Computed values

Within LAK on r2SCAN geometries, an O atom (bonded to 1 Ga and 2 Zn; 3.28 Å from the defect) at an O vacancy holding one H (charge -1; as H on metal; the missing O was bonded to 1 In and 3 Zn; nearest metals In at 1.6 Å, In at 1.8 Å, Zn at 2.0 Å, Zn at 3.6 Å and In at 3.9 Å) in melt-quenched amorphous InGaZnO$_{4}$ (quench rate 270 K/ps) (remark: such values missed their lab check; a learned potential made the glass; metals trap two of the electrons, and in HSE06 such forms are almost never as stable as charge +1; includes a lasting rearrangement of the glass) is found to have a ¹⁷O quadrupolar coupling constant C_Q of 4.12 MHz.